reaction Ni(iPr-amd)2* → Ni(iPr-amd)* + iPr-amd* on Al/Ni-terminated NiAl(110) precovered with 12.2 Al per nm², 1.64 nm² cell, iPr-amd: N,N'-diisopropylacetamidinate by harmonic transition-state theory on optB88-vdW//rev-vdW-DF2 (remark: the same calculation in rev-vdW-DF2 missed its lab check on clean surfaces' barriers; the surface itself rearranges; the saddle has no imaginary mode on a rigid slab; may be too fast, as any rise to the separated fragments isn't counted) → log₁₀ of the forward rate constant k_f (s⁻¹) at 200 °C 10.3, log₁₀ of the forward rate constant k_f (s⁻¹) at 300 °C 10.6, log₁₀ of the forward rate constant k_f (s⁻¹) at 400 °C 10.9
H loss from SiH2I2* to give SiHI2* and H* on the Si-terminated (112) facet of tetragonal-phase WSi2 already carrying 6.4 Br adatoms per nm², surface cell area 1.24 nm² by harmonic transition-state theory on RPBE//rev-vdW-DF2 (remark: the surface itself rearranges; the layer has a lower arrangement that the search missed; the layer rearranges into a higher form than its reference, and a lower one may exist; the reactant is unbound in this method, so this means little) → log₁₀ of the forward rate constant k_f (s⁻¹) at 200 °C -16.7, log₁₀ of the forward rate constant k_f (s⁻¹) at 300 °C -11.6, log₁₀ of the forward rate constant k_f (s⁻¹) at 400 °C -8.0
cleavage of adsorbed SiFCH3 into adsorbed SiCH3 and one F adatom on the Si-terminated (021) face of TiSi2 in the C49 structure (lattice constants ordered a < c < b) by harmonic transition-state theory on optB88-vdW//rev-vdW-DF2 (remark: the same calculation in rev-vdW-DF2 missed its lab check on barriers) → log₁₀ of the forward rate constant k_f (s⁻¹) at 200 °C 6.2, log₁₀ of the forward rate constant k_f (s⁻¹) at 300 °C 7.3, log₁₀ of the forward rate constant k_f (s⁻¹) at 400 °C 8.1, log₁₀(k_−1/s⁻¹), reverse step, per site with θ = 1 for each reacting adsorbate, T = 300 °C 6.1
(CH3)3CN elimination from surface Mo((CH3)3CN)2 leaving Mo((CH3)3CN)* and adsorbed (CH3)3CN on Si-terminated Mo5Si3(110) by harmonic transition-state theory on optB88-vdW//rev-vdW-DF2 (remark: the same calculation in rev-vdW-DF2 missed its lab check on barriers; no saddle, as the path falls straight to the products) → log₁₀ of the forward rate constant k_f (s⁻¹) at 200 °C 11.6, log₁₀ of the forward rate constant k_f (s⁻¹) at 300 °C 11.7, log₁₀ of the forward rate constant k_f (s⁻¹) at 400 °C 11.8, log₁₀(k_−1/s⁻¹), reverse step, per site with θ = 1 for each reacting adsorbate, T = 300 °C 10.2